Computed values

The reaction 1/2 O2(g) → O(surface) on O/GaAs(110) with 4.4 O atoms nm⁻² adsorbed on the originally clean surface (1.35 nm^2 surface supercell) was studied in rev-vdW-DF2//r2SCAN+rVV10 (remark: r2SCAN+rVV10 missed its lab check on metals; a rebuilt layer, which a real surface needn't reach), where its mean energy of reaction for building up this coverage from zero equals -2.50 eV and its interval-averaged reaction energy (coverage from 2.2/nm² to the current coverage) equals -2.49 eV.
The reaction N(g) → N(surface) on clean Al(100) surface after uptake of 9.4 N atoms/nm² (1.27 nm^2 surface supercell) was studied in rev-vdW-DF2//r2SCAN+rVV10 (remark: r2SCAN+rVV10 missed its lab check; a rebuilt layer, which a real surface needn't reach), where its mean energy of reaction for building up this coverage from zero equals -7.16 eV.
The reaction OH(surface) + HCl(g) → Cl(surface) + H2O(g) on reconstructed hydroxylated tetragonal SrTiO3(001), SrO-terminated, with OH bridging two Sr and lattice OH, after replacing 1.7 OH per nm² by Cl (1.21 nm^2 surface supercell) was studied in r2SCAN+rVV10 (remark: not checked against measurements), where its mean energy of reaction for building up this coverage from zero equals -1.08 eV and its interval-averaged reaction energy (coverage from 0.8/nm² to the current coverage) equals -1.04 eV.
Within HSE06//r2SCAN+rVV10, the reaction O(surface) + 2 HBr(g) → 2 Br(surface) + H2O(g) on initially bare monoclinic WO3(001), after replacing 5.5 O per nm² by 2 Br each (1.08 nm² cell) (remark: not checked against measurements; a rebuilt layer, which a real surface needn't reach) is found to have a mean energy of reaction for building up this coverage from zero of 0.10 eV and an interval-averaged reaction energy (coverage from 3.7/nm² to the current coverage) of 0.87 eV.